[revTPSS] LaMnSi2 (No. 63): ΔHf = -0.69 eV/atom
[HSE] tetragonal zircon bismuth vanadate (No. 141): ΔHf = -1.97 eV/atom